DFT results

Mg4Bi2N [I4/mmm] | r2SCAN | unit-cell parameter a: 4.350 angstrom | c-axis lattice parameter: 14.97 angstrom | density ρ: 6.202 g/cm^3 | average nearest-neighbour interatomic distance: 2.397 angstrom | shortest interatomic distance d_min: 2.129 angstrom
Ta10Ge5Si [I422] | r2SCAN | unit-cell parameter a: 6.607 angstrom | c-axis lattice parameter: 12.02 angstrom
NiRhScY [F-43m], Nb substituting for Sc (Nb_{Sc}), 1 out of 8 | r2SCAN | unit-cell parameter a: 6.591 angstrom | average bond length at the dopant site (8 nearest neighbors): 2.703 angstrom | volume change per atom: -0.097 %
Ga3ZnAu4La2 [P-4m2], In substituting for Ga (In_{Ga}) (5-fold site), 1 out of 12 | r2SCAN | unit-cell parameter a: 4.492 angstrom | c-axis lattice parameter: 10.41 angstrom | average bond length at the dopant site (5 nearest neighbors): 2.748 angstrom | volume change per atom: 1.004 %
AuAlS2 [R-3m] | r2SCAN | unit-cell parameter a: 3.541 angstrom | c-axis lattice parameter: 21.43 angstrom | density ρ: 6.168 g/cm^3 | average nearest-neighbour interatomic distance: 2.327 angstrom | shortest interatomic distance d_min: 2.300 angstrom
Ca3Sr7 [P-1], Y substituting for Sr (Y_{Sr}) (site 2 of 4), 1 out of 21 | PBEsol | unit-cell parameter a: 5.729 angstrom | lattice parameter b: 8.123 angstrom | c-axis lattice parameter: 10.77 angstrom | average bond length at the dopant site (12 nearest neighbors): 3.971 angstrom | volume change per atom: -1.882 %
Ga2ZnCoSc4 [R-3m] | r2SCAN | unit-cell parameter a: 4.666 angstrom | c-axis lattice parameter: 22.82 angstrom
HgCd4O5 [C2/m], N substituting for O (N_{O}) (next to 6 Cd), 1 out of 15 | r2SCAN | unit-cell parameter a: 11.15 angstrom | lattice parameter b: 3.361 angstrom | c-axis lattice parameter: 8.216 angstrom | average bond length at the dopant site (6 nearest neighbors): 2.340 angstrom | volume change per atom: 0.081 %
VScO4 [C2/c], Ge substituting for vanadium (Ge_{V}), 1 out of 4 | r2SCAN | unit-cell parameter a: 6.883 angstrom | lattice parameter b: 10.61 angstrom | c-axis lattice parameter: 4.868 angstrom | average bond length at the dopant site (4 nearest neighbors): 1.775 angstrom | volume change per atom: -0.034 %
Al2Nb3ZrC2 [P3m1] | r2SCAN | unit-cell parameter a: 3.148 angstrom | c-axis lattice parameter: 14.13 angstrom
monoclinic TaBiBa2O6, Mg substituting for Bi (Mg_{Bi}), 1 out of 4 | r2SCAN | unit-cell parameter a: 10.35 angstrom | lattice parameter b: 5.989 angstrom | c-axis lattice parameter: 6.022 angstrom | average bond length at the dopant site (6 nearest neighbors): 2.212 angstrom | volume change per atom: -3.691 %
D019 Co3W, Hf substituting for W (Hf_{W}), 1 out of 6 | PBEsol | unit-cell parameter a: 5.065 angstrom | c-axis lattice parameter: 4.064 angstrom | average bond length at the dopant site (12 nearest neighbors): 2.576 angstrom | volume change per atom: 1.235 %
Al4InAsSb4 [R3m], Mg substituting for In (Mg_{In}), 1 out of 4 | r2SCAN | unit-cell parameter a: 4.325 angstrom | c-axis lattice parameter: 53.75 angstrom | average bond length at the dopant site (4 nearest neighbors): 2.743 angstrom | volume change per atom: -0.542 %
Ta2NbWS8 [P3m1], Sb substituting for Ta (site 2 of 2), 1 in 6 | rVV10 | unit-cell parameter a: 3.365 angstrom | c-axis lattice parameter: 24.66 angstrom | average bond length at the dopant site (6 nearest neighbors): 2.705 angstrom | volume change per atom: 2.172 %
AuPt2CaO6 [C2/m], B substituting for O (B_{O}) (3-fold site), 1 out of 18 | PBEsol | unit-cell parameter a: 7.214 angstrom | lattice parameter b: 10.27 angstrom | c-axis lattice parameter: 3.314 angstrom | average bond length at the dopant site (3 nearest neighbors): 1.972 angstrom | volume change per atom: 0.818 %
lautite (CuAsS), N substituting for S (N_{S}), 1 out of 8 | r2SCAN | unit-cell parameter a: 11.18 angstrom | lattice parameter b: 3.733 angstrom | c-axis lattice parameter: 5.337 angstrom | average bond length at the dopant site (4 nearest neighbors): 1.927 angstrom | volume change per atom: -3.666 %